Simulation summary

When Hf1 O3 Sn1 (Pbam) is calculated with r²SCAN, the volume is 14.1 Å³/atom.
When the (100) surface of Rb3TlO3 (P21/c) is calculated with r²SCAN, the ionization energy is 2.89 eV.
We ran r²SCAN on perovskite CaZrS3 and found that its formation energy is -2.04 eV/atom.
When Al2 Ge1 Zr1 (I-4m2) is calculated with r²SCAN, the net magnetic moment is 0.00 μB/atom.